Calculations on MnZr<sub>4</sub>Te<sub>8</sub> (C2/m) with r2SCAN+rVV10 yield a magnitude of the Mn spin magnetic moment with spin-orbit coupling of 4.17 Bohr magnetons.

Calculations on HgV<sub>2</sub>Se<sub>4</sub> (C2/m) with r2SCAN+rVV10 yield a magnitude of the V spin magnetic moment with spin-orbit coupling of 1.25 Bohr magnetons.

Calculations on MoCr<sub>5</sub>Ir<sub>6</sub> (Immm) with r2SCAN meta-GGA yield a magnitude of the Mo spin magnetic moment with spin-orbit coupling of 0.23 Bohr magnetons.

With r2SCAN meta-GGA, we obtain for Rb2La2IrO7 (R-3c) a magnitude of the Ir spin magnetic moment with spin-orbit coupling of 1.10 Bohr magnetons.

Calculations on Ba4CuRe2O12 (C2/m) with r2SCAN meta-GGA yield a magnitude of the Cu spin magnetic moment with spin-orbit coupling of 0.69 Bohr magnetons and a total spin magnetization with SOC of 1.00 μB per formula unit.

With r2SCAN meta-GGA, we obtain for KPtO<sub>3</sub> (R-3) a magnitude of the Pt spin magnetic moment with spin-orbit coupling of 0.30 Bohr magnetons, a magnitude of the O spin magnetic moment with spin-orbit coupling of 0.16 Bohr magnetons and a total spin magnetization with SOC of 0.93 μB per formula unit.

Calculations on Hf3MnNi12 (P4/mmm) with r2SCAN meta-GGA yield a magnitude of the Mn spin magnetic moment with spin-orbit coupling of 3.72 Bohr magnetons and a total spin magnetization with SOC of 5.46 μB per formula unit.

With r2SCAN+rVV10, we obtain for RbCeTeS (R3m) a magnitude of the Ce spin magnetic moment with spin-orbit coupling of 1.00 Bohr magnetons.

With r2SCAN meta-GGA, we obtain for TaV<sub>2</sub>Al<sub>4</sub> (I4/mmm) a magnitude of the V spin magnetic moment with spin-orbit coupling of 1.47 Bohr magnetons.

With r2SCAN meta-GGA, we obtain for U<sub>2</sub>Ni<sub>2</sub>Sn (P4/mbm) a magnitude of the U spin magnetic moment with spin-orbit coupling of 1.82 Bohr magnetons.

Calculations on NiTeSe (Pmn2<sub>1</sub>) with r2SCAN meta-GGA yield a magnitude of the Ni spin magnetic moment with spin-orbit coupling of 1.02 Bohr magnetons.

Calculations on Cs<sub>2</sub>Cu<sub>2</sub>VTe<sub>4</sub> (C222) with r2SCAN+rVV10 yield a magnitude of the V spin magnetic moment with spin-orbit coupling of 1.45 Bohr magnetons and a total spin magnetization with SOC of 1.02 μB per formula unit.

With r2SCAN meta-GGA, we obtain for Cr<sub>2</sub>IrPt (Pmm2) a magnitude of the Cr spin magnetic moment with spin-orbit coupling of 2.78 Bohr magnetons.

Calculations on NpSCl (Pmmn) with r2SCAN+rVV10 yield a magnitude of the Np spin magnetic moment with spin-orbit coupling of 3.55 Bohr magnetons.

Calculations on 1:2 ordered perovskite Sr<sub>3</sub>NiTa<sub>2</sub>O<sub>9</sub> with r2SCAN+U yield a magnitude of the Ni spin magnetic moment with spin-orbit coupling of 1.71 Bohr magnetons.

Calculations on Li3YU2Te6 (C2/m) with r2SCAN+rVV10 yield a magnitude of the U spin magnetic moment with spin-orbit coupling of 2.60 Bohr magnetons.

With r2SCAN+rVV10, we obtain for LiTl<sub>4</sub>Pa<sub>3</sub>Se<sub>8</sub> (R-3m) a magnitude of the Pa spin magnetic moment with spin-orbit coupling of 0.96 Bohr magnetons.

Calculations on KNiAu3(CN)6 (P312) with r2SCAN meta-GGA yield a magnitude of the Ni spin magnetic moment with spin-orbit coupling of 1.68 Bohr magnetons and a total spin magnetization with SOC of 2.00 μB per formula unit.

Calculations on Na<sub>3</sub>Ba<sub>2</sub>NpS<sub>6</sub> (C2/m) with r2SCAN+rVV10 yield a magnitude of the Np spin magnetic moment with spin-orbit coupling of 2.19 Bohr magnetons.

Calculations on Na2LiNp3Se6 (C2/m) with r2SCAN+rVV10 yield a magnitude of the Np spin magnetic moment with spin-orbit coupling of 3.60 Bohr magnetons and a total spin magnetization with SOC of 11.63 μB per formula unit.

With r2SCAN+U, we obtain for Sr<sub>3</sub>CoTa<sub>2</sub>O<sub>9</sub> (P-3m1) a magnitude of the Co spin magnetic moment with spin-orbit coupling of 2.61 Bohr magnetons.

Calculations on La<sub>8</sub>Bi<sub>5</sub>Sb (I-4) with r2SCAN+rVV10 yield a magnitude of the La spin magnetic moment with spin-orbit coupling of 0.25 Bohr magnetons and a total spin magnetization with SOC of 4.74 μB per formula unit.

With r2SCAN+rVV10, we obtain for HgTaSe2 (P-6m2) a magnitude of the Ta spin magnetic moment with spin-orbit coupling of 0.28 Bohr magnetons and a total spin magnetization with SOC of 0.61 μB per formula unit.

Calculations on Ti<sub>2</sub>TaPtN (P4/mmm) with r2SCAN meta-GGA yield a magnitude of the Ti spin magnetic moment with spin-orbit coupling of 0.25 Bohr magnetons and a total spin magnetization with SOC of 1.06 μB per formula unit.